Task: estimate the r2SCAN result for Bi_As in zinc blende indium monoarsenide (neutral).
Answer: separation between the bismuth atom and each of its 4 nearest indium atoms 2.84 Å